Calculated properties

Zn2SnSi2O8 (C2/m), neutral Si vacancy, 26-atom cell / r²SCAN / total spin moment m$_{s}$ of the cell 4 Bohr magnetons / maximum local spin moment 0.821 Bohr magnetons
rhombohedral Al$_{7}$P$_{3}$As$_{4}$ (R3m), neutral aluminum vacancy (V$_\text{Al}$) (site 5 of 7), 42-atom cell / r²SCAN (remark: doubtful: the moment doesn't fit the electron count, so bands are partly filled on this k-mesh) / total spin moment m$_{s}$ of the cell 1.667 Bohr magnetons / maximum local spin moment 0.406 Bohr magnetons
chalcopyrite copper indium ditelluride, manganese on the copper site (Mn$_\text{Cu}$), 1 in 10 / r²SCAN (remark: doubtful: the moment doesn't fit the electron count, so bands are partly filled on this k-mesh) / total spin moment m$_{s}$ of the cell 4.837 Bohr magnetons / maximum local spin moment 4.463 Bohr magnetons
monoclinic manganous carbonate (P2/c), tin on the carbon site (Sn$_\text{C}$), 1 in 6 / MGGAC (remark: not the ground state) / total spin moment m$_{s}$ of the cell 30 Bohr magnetons / maximum local spin moment 4.619 Bohr magnetons
rhombohedral ordered Mg$_{0.125}$Zn$_{0.875}$O (R3m), copper on the zinc site (Cu$_\text{Zn}$) (site 1 of 7), 1 in 21 / GGA-PBEsol / total spin moment m$_{s}$ of the cell 1 Bohr magnetons / maximum local spin moment 0.546 Bohr magnetons
rock-salt SnSe (Fm-3m), Nb substituting for Sn, 6.25% Nb / DFT-LDA (remark: doubtful: the moment doesn't fit the electron count, so bands are partly filled on this k-mesh) / total spin moment m$_{s}$ of the cell 2.118 Bohr magnetons / maximum local spin moment 1.705 Bohr magnetons
LiH3O2 (C2/m), neutral H vacancy (site 2 of 2), 48-atom cell / r2SCAN+D3(BJ) / total spin moment m$_{s}$ of the cell 1 Bohr magnetons
orthorhombic silicon(IV) sulfide (Ibam), carbon on the sulfur site (C$_\text{S}$), 1 in 24 / DFT-LDA / total spin moment m$_{s}$ of the cell 2 Bohr magnetons / maximum local spin moment 1.539 Bohr magnetons